With GGA-PBEsol, we obtain for scheelite scandium vanadate (-0.75% biaxial strain in the (001) plane) an ε_s of 22.3.
Calculations on Mg2AgInSe4 in I-42m (-0.75% biaxial strain in the (100) plane) with GGA-PBEsol (remark: doubtful) yield an ε_s of 9.2.
Calculations on RbLaIn2Cl6 in R3 (+1.6% biaxial strain in the (10-10) plane) with GGA-PBEsol yield an ε_s of 12.3.
With GGA-PBEsol, we obtain for SrAl2S4 in I422 (+1.6% biaxial strain in the (110) plane) an ε_s of 9.7.
Calculations on AlGa2PO7 in Cm with r²SCAN yield an ε_s of 8.2.
Calculations on Zn5Se2Te3 in I-4m2 with GGA-PBEsol (remark: doubtful) yield an ε_s of 11.3.
With r²SCAN, we obtain for GaPbIO6 in P312 (+0.5% biaxial strain in the (0001) plane) an ε_s of 17.1.
Calculations on LiLa2CuO2S2 in P-4m2 (+1.6% biaxial strain in the (100) plane) with GGA-PBEsol yield an ε_s of 20.9.
Calculations on LiIrS2 in P-3m1 with GGA-PBEsol yield an ε_s of 16.4.
With GGA-PBEsol, we obtain for Rb2AsOF5 in I4mm (+1% biaxial strain in the (110) plane, other dimensions held) an ε_s of 6.1.
Calculations on InGaScAsS3 in Cm with r²SCAN (remark: doubtful) yield an ε_s of 10.4.
Calculations on Li2ZnSiS4 in Pmn2_1 with r²SCAN yield an ε_s of 7.0.
With GGA-PBEsol, we obtain for YInGa2N4 in P3m1 (remark: doubtful) an ε_s of 13.0.
Calculations on ceria (CeO2) in Fm-3m (+3% shear strain between [001] and [110]) with r²SCAN yield an ε_s of 28.4. In experiments on unstrained CeO2 (cubic, Fm-3m), the static permittivity is 26.
Calculations on HgGaAlS3Se in P1 (-3% biaxial strain in the (010) plane) with r²SCAN yield an ε_s of 10.9.
Calculations on Ag2PbO2 in C2/c (-2.4% biaxial strain in the (010) plane) with r²SCAN yield an ε_s of 11.6.